1. the aqueous cleavage of the Si-N bond of Si(NH2)3-N(CH3)2 (a cluster model of SiCN) by OH⁻, 3 further explicit waters, etchant at 1 mol/L, associative path: ωB97M-V/C-PCM//B3LYP-D4 (remark: this method missed its lab check; ωB97M-V's Si-N barriers are far below those from measured etch rates) effective activation Gibbs energy at 25 °C (maximum rise above the lowest preceding minimum, reactants included) 76.0 kJ mol⁻¹, log10 k (Eyring, per bond, k in s⁻¹, 25 °C, 1 M etchant) -0.5
2. wet chemical oxidation of the In-As bond in InAs (cluster model InCl2(H2O)-AsH2) by aqueous Br2, 3 additional explicit water molecules, 1 M etchant, stepwise oxidation, alternative to the lowest pathway found: ωB97M-V/C-PCM//B3LYP-D4 (remark: this method missed its lab check; rough, as a constrained structure stands in for a saddle; the vibrations don't confirm a saddle; the metal has fewer neighbors than in many solids, so may react far more easily than its film; the metal may hold too few waters; ωB97M-V's barriers on metals are below measured ones) effective activation Gibbs energy at 25 °C (maximum rise above the lowest preceding minimum, reactants included) 28.9 kJ mol⁻¹
3. Ge-Ge bond cleavage by HF in the germanium cluster model Ge(OH)3-GeH3 in water, microsolvated by 3 extra waters, 1 mol/L etchant, associative route: ωB97M-V/C-PCM//B3LYP-D4 (remark: this method missed its lab check; ωB97M-V's barriers for Ge and SiGe are far above those from measured etch rates) effective activation Gibbs energy at 25 °C (maximum rise above the lowest preceding minimum, reactants included) 162.5 kJ mol⁻¹, log10 k (Eyring, per bond, k in s⁻¹, 25 °C, 1 M etchant) -15.7
4. H3PO4-assisted hydrolysis of the Si–N bond in the silicon nitride cluster model Si(NHSiH3)F2-NHSiH3 in aqueous solution, 3 additional explicit waters, etchant concentration 1 mol/L, associative mechanism, alternative to the lowest-energy path located: ωB97M-V/SMD//B3LYP-D4 (remark: this method missed its lab check; ωB97M-V's Si-N barriers are far below those from measured etch rates) effective activation Gibbs energy at 25 °C (maximum rise above the lowest preceding minimum, reactants included) 66.9 kJ mol⁻¹
5. bond-breaking attack by two HF on the Si–O bond of the low-k SiOCH model cluster Si(OSiH3)2(CH3)–OSiH3 in water, 3 extra explicit H2O, [preassociated etchant] = 1 M, direct route, no adduct: LC-ωPBE-D3(BJ)/SMD//B3LYP-D4 (remark: this method missed its lab check) effective activation Gibbs energy at 25 °C (maximum rise above the lowest preceding minimum, reactants included) 77.8 kJ mol⁻¹, common logarithm of the transition-state theory (TST) rate per bond per second with 1 molar pre-associated etchant at 25 °C -0.8
6. acid hydrolysis of the Si–N bond in the silicon nitride cluster model Si(NH2)(OH)2-NH2 by H3O⁺ in aqueous solution, 3 additional explicit waters, etchant concentration 1 mol/L, associative mechanism, alternative to the lowest-energy path located: DLPNO-CCSD(T)/CBS//B3LYP-D4 plus ωB97M-V/SMD solvation (remark: this method missed its lab check; ωB97M-V's Si-N barriers are far below those from measured etch rates) effective activation Gibbs energy at 25 °C (maximum rise above the lowest preceding minimum, reactants included) 32.9 kJ mol⁻¹
7. Si(OH)F2–CH3 + HF2⁻(aq) (Si–C cleavage, low-k SiCOH cluster model), microsolvated by 3 extra waters, 1 mol/L etchant, associative route: DLPNO-CCSD(T)/CBS//B3LYP-D4 plus ωB97M-V/SMD solvation (remark: this method missed its lab check; B3LYP-D4 and ωB97M-V disagree, so the saddle may be misplaced) effective activation Gibbs energy at 25 °C (maximum rise above the lowest preceding minimum, reactants included) 128.6 kJ mol⁻¹, log10 k (Eyring, per bond, k in s⁻¹, 25 °C, 1 M etchant) -9.7
8. aqueous oxidation of the Si-Si bond of Si(OH)-Si across the dimer of a nine-atom cage cut from Si(100) and capped with H (a cluster model of silicon) by peracetic acid, 3 additional explicit water molecules, 1 M etchant, stepwise oxidation: r²SCAN-D4/SMD//B3LYP-D4 (remark: this method missed its lab check) effective activation Gibbs energy at 25 °C (maximum rise above the lowest preceding minimum, reactants included) 62.1 kJ mol⁻¹, log10 k (Eyring, per bond, k in s⁻¹, 25 °C, 1 M etchant) 1.9
9. B–O bond rupture in the monoanion [BF3-OH]⁻ on reaction with HF in aqueous medium, 1 M etchant, +3 explicit H2O, direct reaction, no adduct formed: ωB97M-V/SMD//B3LYP-D4 (remark: this method missed its lab check) effective activation Gibbs energy at 25 °C (maximum rise above the lowest preceding minimum, reactants included) 106.6 kJ mol⁻¹, log10 k (Eyring, per bond, k in s⁻¹, 25 °C, 1 M etchant) -5.9, dilute-limit log k at 25 °C (k = second-order Eyring rate constant per bond in M⁻¹ s⁻¹) -5.9
10. aqueous cleavage of the Ga-O bond of Ga(OH)2(H2O)-OSn(OH)3 (a cluster model of an oxide of In, Ga, Zn or Sn, such as IGZO or ITO) by acid hydrolysis with H3O⁺, hydrolysis reaction, 3 additional explicit waters, etchant concentration 1 mol/L: r²SCAN-D4/SMD//B3LYP-D4 (remark: this method missed its lab check; the metal has fewer neighbors than in many solids, so may react far more easily than its film; the metal may hold too few waters; ωB97M-V's barriers on metals are below measured ones; forms with a further bridge, which can be much lower, were left out) effective activation Gibbs energy at 25 °C (maximum rise above the lowest preceding minimum, reactants included) 47.4 kJ mol⁻¹, log10 k (Eyring, per bond, k in s⁻¹, 25 °C, 1 M etchant) 4.5
11. Si(OH)3-NHSiF3 + H3PO4 reaction in water (Si–N bond breaking, silicon nitride cluster model), microsolvated by 3 extra waters, 1 mol/L etchant, associative route: ωB97M-V/C-PCM//B3LYP-D4 (remark: this method missed its lab check; ωB97M-V's Si-N barriers are far below those from measured etch rates) effective activation Gibbs energy at 25 °C (maximum rise above the lowest preceding minimum, reactants included) 74.2 kJ mol⁻¹, log10 k (Eyring, per bond, k in s⁻¹, 25 °C, 1 M etchant) -0.2
12. the aqueous cleavage of the Si-Si bond of SiH2(OH)-Si(SiH3)3 (a cluster model of silicon) by F⁻, 3 further explicit waters, etchant at 1 mol/L, associative path: LC-ωPBE-D3(BJ)/SMD//B3LYP-D4 (remark: this method missed its lab check; B3LYP-D4 and ωB97M-V disagree, so the saddle may be misplaced) effective activation Gibbs energy at 25 °C (maximum rise above the lowest preceding minimum, reactants included) 64.9 kJ mol⁻¹, log10 k (Eyring, per bond, k in s⁻¹, 25 °C, 1 M etchant) 1.4